{"formula": "WMoO₆", "sg": "P4/nmm", "case": "temperature: 600", "xc": "self-consistent phonons (a learned potential corrected by r²SCAN+U, on DFT's structure as the potential relaxed it when warm)", "anharmonicity score at 600 K, neglecting zero-point vibrations, from SCPH using a potential corrected to the r2SCAN+U level": 0.44}